Simulation summary

AuPd$_{2}$La (space group No. 166) | DFT (PBEsol) | elastic constant C13 49.36 GPa | elastic constant C33 102.5 GPa | elastic constant C44 14.54 GPa | Drude plasma energy (mean over directions) 4.883 eV | Drude plasma energy (in the basal plane) 5.433 eV | Drude plasma energy (along c) 3.537 eV
AuC$_{2}$N$_{3}$ (space group No. 63) | r²SCAN+D3(BJ) | volume 13.7 Å³ per atom